Computed values

formula, symmetry, system, method, result
Bi4F9Mg2NaO4, Cmc21, -, HSEsol, volume 12.8 Å³ per atom
MgCd2ZnSb4, Pc, "temperature: 600, bands: hse06, carriers: holes, doping: 19", "strained cells' levels (r2SCAN, without spin-orbit coupling)", holes' deformation potential 1.0 eV
molybdenum technetium carbide MoTc6C, R-3, -, r2SCAN, formation energy 0.05 eV per atom
Ge2O6Te(10-11) surface, P-31m, -, r2SCAN+rVV10, surface energy 0.75 J/m²